Computed values

crystal & symmetry & method & remark & total magnetic moment per atom [μB per atom] \\
\hline
SrLaDyMgS$_5$ & Cmc2$_1$ & DFT-PBE & 4f moments left out & 0.0 \\
PbSnO$_3$ & R$\bar{3}$ & r2SCAN+rVV10 & - & 0.0 \\
GdO(OH) & P2$_1$ & r2SCAN+rVV10 & - & 0.0 \\
YNi$_2$Ge & P6$_3$/mmc & DFT-r2SCAN & - & 0.0 \\
Cs$_2$Ba$_3$SnCl$_4$ & Immm & HSEsol & - & 0.0 \\
CsAg$_2$F$_5$ & C2/c & DFT-r2SCAN & - & 0.0 \\
Cs$_4$Pb$_9$ & I4mm & DFT-r2SCAN & - & 0.0 \\
GeSb2O6 & P312 & DFT-PBE & - & 0.0 \\
In$_2$Cr$_2$O$_7$ & I$\bar{4}$ & r2SCAN+U & - & 0.4 \\
PdSeS & P2$_1$2$_1$2$_1$ & rev-vdW-DF2 & - & 0.0 \\
CrVO$_5$ & Cc & r2SCAN+U & - & 0.0 \\
AgCoF3 & Cmmm & r2SCAN+U & - & 0.0 \\
KMo3Te3 & P63/m & DFT-r2SCAN & - & 0.0 \\
K4MgTe3O12 & R-3m & DFT-r2SCAN & - & 0.0 \\
BeB$_2$ & P6$_3$mc & DFT-r2SCAN & - & 0.0 \\
IrTe6Br3 & R-3c & r2SCAN+rVV10 & - & 0.0 \\